Simulation summary

compound; symmetry; case; method; remark; vacuum work function [eV]
HfZrS2Te2; -; Sb substituting for Te in a sheet, 25% Sb; SCAN+rVV10; doubtful; 5.50
(100)-oriented TaIr₅ surface; No. 65; 7.7 Å thick film; HSE12s; -; 5.17
(11-20)-oriented CoNiCu₂ surface; No. 160; 6.2 Å thick film; DFT-LDA; -; 4.46
(010)-oriented BaPd₂Al surface; No. 59; 10.4 Å thick film; v2-sregTM; -; 3.59
(010)-oriented Nb₄W₃ surface; No. 8; 8.0 Å thick film; EV93; -; 3.35
Ti2NbGe6; -; (001) film, about 14 Å thick ({0001} on the underlying hexagonal axes); DFT (PBEsol); -; 4.12
(001)-oriented YNiAl₃ surface; No. 62; 5.3 Å thick film; HSE06 hybrid DFT; -; 3.17
(10-10)-oriented Ta₄W₂Mo₃ surface; No. 164; 15.6 Å thick film; HSE06 hybrid DFT; -; 4.03
(001)-oriented CoVO₄ surface; No. 12; 5.9 Å thick film; r²SCAN+rVV10; -; 6.00
(001)-oriented rock-salt YSb surface; -; 9.2 Å thick film; r²SCAN+rVV10; -; 3.89
NiAgAl2; P4/mmm; (110) surface, 10.2 Å film; DFT (PBEsol); doubtful; 4.68
Ca2Rh; Fm-3m; (111) surface, 15.7 Å film; optB86b-vdW; -; 2.80